crystal, symmetry, case, theory, remark, result
outward diffusion of F at the Si-terminated NiSi2(111) surface, -, "the most weakly bound atom of an adsorbed layer of 9.8 F atoms/nm² (5 per cell), with the others left on the surface, from its most stable site 2.58 to 5.16 Å deep to that up to 2.58 Å deep", BEEF-vdW on rescaled rev-vdW-DF2 geometries, "not checked against measurements; a whole plane shifted sideways, so it may depend on the slab's size; not the effective barrier, as the route passes a lower minimum that would trap the atom", energy of the saddle point relative to the starting site (without zero-point energy) 0.56 eV
RhAl, Pm-3m, ruthenium substituting for rhodium, PBEsol on r²SCAN geometries, not checked against measurements, solution energy (against bulk Ru and bulk Rh) 0.38 eV
Ni2Al3, P-3m1, "ruthenium diffusion via vacancies, substituting for Ni, as a complex with a vacant Ni site", r²SCAN, -, magnetic moment of Ru (at the transition state) 0 μB; relaxation volume (at the transition state) 7.9 Å³; shortest Ru-Al distance (at the transition state) 2.46 Å; shortest Ru-Ni distance (at the transition state) 2.74 Å
W, Pm-3n, Cr migration by the interstitial mechanism, PBEsol on r²SCAN geometries, not checked against measurements; activation energies built on it missed their lab check, migration barrier (in all three dimensions) 0.75 eV